Calculations on an Al atom (in C2H5Al; bonded to C, and to 3 O of the surface) of the adsorbed product of the step O-H* + O-AlEt2* → (O)2AlEt* + C2H6 (earlier: AlEt3 monomer binds at O-H and loses Et as C2H6) on hydroxylated α-Al2O3(0001) termination with 15.3 μ-OH/nm² (θ = 0.73 nm⁻²) with HSE06 ΔSCF on r²SCAN+rVV10 geometries (remark: its lab check passed, but had no case like this; the product may have lower forms) yield an Al 2p3/2 relative binding energy (substrate line set to zero) of -0.34 eV.